{"compound": "amorphous Hf2Si2O5N2", "system": "reaction Hf-N + H2 → Hf-H + H-N of one molecule with one Hf-N bond, at one 2.46 Å bond picked as typical, with the attacked Hf bonded to 5 O and 3 N, and the leaving N to 1 Si and 3 Hf at angles of 94°, 94° and 127° to the bond, in the product", "method": "r2SCAN+rVV10", "remark": "a learned potential made the glass; other bonds change too", "Hf···N separation of the attacked centre and the leaving atom [Å]": 3.71, "Hf(attacked)–H(attacking, from the molecule) distance [Å]": 1.88, "distance between the attacking H of the molecule and the transferred H [Å]": 3.20, "leaving N–transferred H separation [Å]": 1.04}